Calculated properties

| compound | space group | functional | theoretical energy gap [eV] |
|---|---|---|---|
| β-SrBr2 | Fm-3m | HSE06@PBE | 5.19 |